We ran r2SCAN+rVV10 on wurtzite Al₀.₈₃Sc₀.₁₇N alloyed with In at 12.5% of the cation sites (zero stress, single Al₃₄Sc₈In₆N₄₈ SQS, monodomain state) (remark: this method missed its lab check) and found that its d33 is 9.9 pm/V, its d31 is -4.0 pm/V, its d15 is -3.4 pm/V and its d33,f with in-plane substrate clamping, along c is 6.40 pm/V.
When w-GaN with 18.8% Ti and 6.25% compensating vacancies on the cation sublattice (zero stress, single Ga₃₆Ti₉N₄₈ SQS, monodomain state) is calculated with r2SCAN+rVV10 (remark: this method missed its lab check), the d33 is 4.9 pm/V, the d31 is -1.9 pm/V, the d15 is -2.2 pm/V and the d33,f with in-plane substrate clamping, along c is 3.64 pm/V.
When polar orthorhombic (space group No. 29, Pca2_1) ZrO₂ containing Mo on 12.5% of cation sites and compensating cation-site vacancies on 6.25% of cation sites (at zero stress, single quasirandom Zr₂₆Mo₄O₆₄ supercell without domain walls, tensor axes: 1 long axis, 3 along P (P = 0 in fluorite)) is calculated with r2SCAN meta-GGA (remark: not checked against measurements; uncertain, as one strain is very soft; functionals disagree widely), the d33 is -0.8 pm/V.
We ran HSE06 hybrid DFT on wurtzite AlN with Ca on 8.33% of the cation sites and Ti on 8.33% of the cation sites (stress-free, one quasi-random Al40Ca4Ti4N48 cell, single domain) (remark: the same calculation in r2SCAN+rVV10 missed its lab check) and found that its d33 is 8.1 pm/V, its d31 is -3.1 pm/V, its d15 is -3.0 pm/V and its d33,f with in-plane substrate clamping, along c is 5.65 pm/V.
We ran DFT-LDA on wurtzite AlN with Ga on 12.5% of the cation sites and La on 12.5% of the cation sites (stress-free, one quasi-random Al36Ga6La6N48 cell, single domain) (remark: the same calculation in r2SCAN+rVV10 missed its lab check) and found that its d33 is 8.0 pm/V, its d31 is -3.4 pm/V, its d15 is -7.8 pm/V and its d33,f with in-plane substrate clamping, along c is 5.47 pm/V.
When polar orthorhombic (Pca21) Hf₀.₅Zr₀.₅O₂ with Er on 6.25% of the cation sites and compensating vacancies on 1.56% of the O sites (at zero stress, single quasirandom Hf₁₅Zr₁₅Er₂O₆₃ supercell without domain walls, tensor axes: 1 long axis, 3 along P (P = 0 in fluorite)) is calculated with GGA-PBEsol (remark: not checked against measurements), the d33 is -2.2 pm/V, the d31 is -1.6 pm/V, the d32 is -2.6 pm/V, the d15 is -2.4 pm/V, the d24 is 8.6 pm/V and the d33,f with in-plane substrate clamping, along c is -3.59 pm/V.
When wurtzite AlN with Be on 16.7% of the cation sites and Si on 16.7% of the cation sites (stress-free, one quasi-random Al32Be8Si8N48 cell, single domain) is calculated with r2SCAN+rVV10 (remark: this method missed its lab check), the d33 is 4.1 pm/V, the d31 is -1.5 pm/V, the d15 is -1.5 pm/V and the d33,f with in-plane substrate clamping, along c is 3.26 pm/V.
When polar orthorhombic (Pca21) HfO2 with Er on 18.8% of the cation sites and compensating vacancies on 4.69% of the O sites (stress-free, one quasi-random Hf26Er6O61 cell, single domain, axis 1 the long one and 3 along the polarization as counted from fluorite) is calculated with GGA-PBEsol (remark: not checked against measurements; the polar phase is strongly distorted; functionals disagree widely), the d33 is -1.0 pm/V and the d33,f with in-plane substrate clamping, along c is 0.71 pm/V.
We ran r2SCAN+rVV10 on Zn,O-codoped wurtzite Al₀.₆₇Sc₀.₃₃N with 8.33% of the cation sites occupied by Zn and 8.33% of the anion sites by O (zero stress, single Al₂₈Sc₁₆Zn₄N₄₄O₄ SQS, monodomain state) (remark: this method missed its lab check) and found that its d33 is 30.4 pm/V, its d31 is -10.3 pm/V, its d15 is -2.2 pm/V and its d33,f with in-plane substrate clamping, along c is 16.00 pm/V.
We ran r2SCAN+rVV10 on polar orthorhombic (Pca21) Hf0.5Zr0.5O2 with Sn on 6.25% of the cation sites and uncompensated vacancies on 3.12% of the O sites (stress-free, one quasi-random Hf15Zr15Sn2O62 cell, single domain, axis 1 the long one and 3 along the polarization as counted from fluorite) (remark: not checked against measurements) and found that its d33 is -1.6 pm/V, its d31 is -3.4 pm/V, its d32 is -3.4 pm/V, its d15 is -3.9 pm/V, its d24 is 7.3 pm/V and its d33,f with in-plane substrate clamping, along c is -3.69 pm/V.
When wurtzite-type GaN substituted with beryllium on 18.8% of the cation sites and compensating nitrogen vacancies on 6.25% of the nitrogen sites (zero stress, single Ga₃₉Be₉N₄₅ SQS, monodomain state) is calculated with GGA-PBEsol (remark: the same calculation in r2SCAN+rVV10 missed its lab check), the d33 is 3.1 pm/V, the d31 is -1.8 pm/V, the d15 is -3.3 pm/V and the d33,f with in-plane substrate clamping, along c is 2.20 pm/V.
We ran r2SCAN meta-GGA on Zn/Sn co-substituted wurtzite AlN with cation-site fractions of 8.33% Zn and 8.33% Sn (zero stress, single Al₄₀Zn₄Sn₄N₄₈ SQS, monodomain state) (remark: the same calculation in r2SCAN+rVV10 missed its lab check) and found that its d33 is 5.7 pm/V, its d31 is -2.4 pm/V, its d15 is -3.2 pm/V and its d33,f with in-plane substrate clamping, along c is 4.28 pm/V.
When wurtzite-phase AlN in which 12.5% of the cations are replaced by magnesium and 12.5% by zirconium, with the substituents filling entire cation columns along the polar axis (monodomain state, Al₃₆Mg₆Zr₆N₄₈ cell at its equilibrium lattice parameters) is calculated with r2SCAN meta-GGA (remark: the same calculation in r2SCAN+rVV10 missed its lab check), the d33 is 9.5 pm/V, the d31 is -3.7 pm/V, the d15 is -2.6 pm/V and the d33,f with in-plane substrate clamping, along c is 6.63 pm/V.
When polar orthorhombic (space group No. 29) Hf₀.₅Zr₀.₅O₂ co-substituted with La (3.12% of cation sites) and Sc (3.12% of cation sites) plus compensating O-site vacancies (1.56% of O sites) (at zero stress, single quasirandom Hf₁₅Zr₁₅LaScO₆₃ supercell without domain walls, tensor axes: 1 long axis, 3 along P (P = 0 in fluorite)) is calculated with DFT-LDA (remark: not checked against measurements), the d33 is -3.2 pm/V, the d31 is -0.4 pm/V, the d32 is -3.1 pm/V, the d15 is -1.6 pm/V, the d24 is 7.8 pm/V and the d33,f with in-plane substrate clamping, along c is -4.39 pm/V.
We ran r2SCAN meta-GGA on Zn/Ti co-substituted wurtzite Al₀.₆₇Sc₀.₃₃N with cation-site fractions of 2.08% Zn and 2.08% Ti (zero stress, single Al₃₀Sc₁₆TiZnN₄₈ SQS, monodomain state) (remark: the same calculation in r2SCAN+rVV10 missed its lab check) and found that its d33 is 22.7 pm/V, its d31 is -8.0 pm/V, its d15 is -2.2 pm/V and its d33,f with in-plane substrate clamping, along c is 12.40 pm/V.
We ran GGA-PBEsol on wurtzite Al0.75Sc0.25N with Mg on 4.17% of the cation sites and Hf on 4.17% of the cation sites (stress-free, one quasi-random Al32Sc12Hf2Mg2N48 cell, single domain) (remark: the same calculation in r2SCAN+rVV10 missed its lab check) and found that its d33 is 24.1 pm/V, its d31 is -8.8 pm/V, its d15 is -3.0 pm/V and its d33,f with in-plane substrate clamping, along c is 12.73 pm/V.
We ran GGA-PBEsol on wurtzite Al₀.₇₅Sc₀.₂₅N with C and O substituting for 4.17% and 4.17% of the anions, respectively (zero stress, single Al₃₆Sc₁₂C₂N₄₄O₂ SQS, monodomain state) (remark: the same calculation in r2SCAN+rVV10 missed its lab check) and found that its d33 is 21.9 pm/V, its d31 is -7.7 pm/V, its d15 is -2.6 pm/V and its d33,f with in-plane substrate clamping, along c is 12.73 pm/V.
When polar orthorhombic (Pca21) Hf₀.₅Zr₀.₅O₂ with Bi on 12.5% of the cation sites and compensating vacancies on 3.12% of the O sites (at zero stress, single quasirandom Hf₁₄Zr₁₄Bi₄O₆₂ supercell without domain walls, tensor axes: 1 long axis, 3 along P (P = 0 in fluorite)) is calculated with DFT-LDA (remark: not checked against measurements), the d33 is -3.5 pm/V, the d31 is -1.4 pm/V, the d32 is -3.5 pm/V, the d15 is -4.4 pm/V, the d24 is 9.3 pm/V and the d33,f with in-plane substrate clamping, along c is -5.29 pm/V.
When wurtzite Ga0.75Sc0.25N with Lu on 16.7% of the cation sites (stress-free, one quasi-random Ga28Sc12Lu8N48 cell, single domain) is calculated with DFT-LDA (remark: the same calculation in r2SCAN+rVV10 missed its lab check), the d33 is 28.7 pm/V, the d31 is -10.6 pm/V, the d15 is -3.5 pm/V and the d33,f with in-plane substrate clamping, along c is 13.47 pm/V.
We ran r2SCAN meta-GGA on polar orthorhombic (Pca21) ZrO2 with Ce on 12.5% of the cation sites, with the dopants clustered on neighbouring sites (stress-free, Zr28Ce4O64 cell, single domain, axis 1 the long one and 3 along the polarization as counted from fluorite) (remark: not checked against measurements) and found that its d33 is -2.2 pm/V, its d31 is -3.6 pm/V, its d32 is -2.9 pm/V, its d15 is -3.0 pm/V, its d24 is 9.0 pm/V and its d33,f with in-plane substrate clamping, along c is -4.21 pm/V.
When wurtzite AlN with Nd on 33.3% of the cation sites (stress-free, one quasi-random Al32Nd16N48 cell, single domain) is calculated with DFT-LDA (remark: the same calculation in r2SCAN+rVV10 missed its lab check), the d33 is 14.4 pm/V, the d31 is -7.5 pm/V, the d15 is -13.0 pm/V and the d33,f with in-plane substrate clamping, along c is 7.15 pm/V.
When Be/Ge co-substituted wurtzite AlN with cation-site fractions of 12.5% Be and 12.5% Ge (zero stress, single Al₃₆Be₆Ge₆N₄₈ SQS, monodomain state) is calculated with DFT-LDA (remark: the same calculation in r2SCAN+rVV10 missed its lab check), the d33 is 5.2 pm/V, the d31 is -2.2 pm/V, the d15 is -2.9 pm/V and the d33,f with in-plane substrate clamping, along c is 3.92 pm/V.
When polar orthorhombic (Pca21) ZrO2 with Ga on 6.25% of the cation sites and Ta on 6.25% of the cation sites (stress-free, one quasi-random Zr28Ga2Ta2O64 cell, single domain, axis 1 the long one and 3 along the polarization as counted from fluorite) is calculated with HSE06 hybrid DFT (remark: not checked against measurements), the d33 is -2.0 pm/V, the d31 is -9.7 pm/V, the d32 is -2.6 pm/V, the d15 is -8.3 pm/V, the d24 is 9.5 pm/V and the d33,f with in-plane substrate clamping, along c is -4.65 pm/V.
When Li/In co-substituted wurtzite ZnO with cation-site fractions of 25% Li and 25% In (zero stress, single Zn₂₄Li₁₂In₁₂O₄₈ SQS, monodomain state) is calculated with GGA-PBEsol (remark: the same calculation in r2SCAN+rVV10 missed its lab check; the gap is narrow, which makes responses unsure), the d33 is 39.0 pm/V, the d31 is -15.9 pm/V, the d15 is -15.6 pm/V and the d33,f with in-plane substrate clamping, along c is 16.77 pm/V.